Cu2GeS3 (Cc): calculated and measured properties

Lattice thermal conductivity at 300 K
- calculated, Boltzmann equation in PET-MAD, on a structure that the potential relaxed and DFT didn't, by the Boltzmann equation in a learned potential: 5.29 W/(m K)
- measured: 1.2 W/(m K) (thermal conductivity, polycrystal, 298 K)